{"formula": "TiVFe2", "sg": "P4/mmm", "case": "Sc substituting for Ti, under +1% of biaxial strain in the (001) plane, 25% Sc", "xc": "DFT (PBE)", "remark": "doubtful", "average DOS within approximately ±0.4 eV of the Fermi level [states/eV per atom]": 0.830, "spin polarisation in the vicinity of the Fermi level [%]": 36.70}
{"formula": "monoclinic Pt3Se2Te4", "sg": "Cm, #8", "case": "neutral selenium vacancy (VSe) (site 2 of 2), supercell size: 27 atoms", "xc": "DFT (PBE)", "average DOS within approximately ±0.4 eV of the Fermi level [states/eV per atom]": 0.374}
{"formula": "tetragonal Hf3Ge2", "sg": "P4/mbm, #127", "case": "zirconium incorporated on the hafnium sublattice (ZrHf) (4-fold site), site fraction 1/18", "xc": "DFT (PBE)", "average DOS within approximately ±0.4 eV of the Fermi level [states/eV per atom]": 0.640}
{"formula": "orthorhombic OsRu3B8", "sg": "Amm2, #38", "case": "neutral ruthenium vacancy (VRu) (site 2 of 2), supercell size: 36 atoms", "xc": "DFT-LDA", "average DOS within approximately ±0.4 eV of the Fermi level [states/eV per atom]": 0.217}